Computed values

PdSe (201) surface (#131)
functional: r²SCAN
remark: perhaps lowered by a distortion
surface energy γ: 0.6 J m⁻²

Fe5Co6Si (001) surface (#71)
functional: r²SCAN
surface energy γ: 2.4 J m⁻²

Ba3Ca2As3 (10-10) surface (#193)
functional: r2SCAN+rVV10
surface energy γ: 0.6 J m⁻²

Na2LiBa4AgTe4F4 (112) surface (#16)
functional: r2SCAN+rVV10
surface energy γ: 0.5 J m⁻²